First-principles data

| compound | symmetry | case | functional | remark | result |
|---|---|---|---|---|---|
| ZrKCsF6 | P312, No. 149 | - | DFT-PBEsol | without LO-TO splitting | top optical phonon 559 cm⁻¹ |
| InScSe2 | Amm2, No. 38 | on the lattice of PrInSe2 | DFT-PBEsol | - | mean distance to the nearest neighbour 2.734 Å; mean distance from the Sc site to its 9 nearest neighbours 3.071 Å |